Computed values

We ran rSCAN on tetragonal Rb<sub>2</sub>TiBrCl<sub>5</sub> [I4mm] (remark: doubtful: it includes the strain energy of another functional's geometry) and found that its mixing energy relative to Rb<sub>2</sub>TiBr<sub>6</sub> and Rb<sub>2</sub>TiCl<sub>6</sub> in the Fm-3m structure is 2.818 meV atom⁻¹.